First-principles data

Compound, Space group, Case, Theory, Result
Mg2Cd2HgTe5, "R3m, No. 160", -1.2% isotropic strain within the (0001) plane, AM05, calculated bandgap 0.78 eV
Pt2PdSn, P4/mmm, -, r2SCAN meta-GGA, density of states N(E) averaged over approximately EF ± 0.4 eV 0.311 states/eV per atom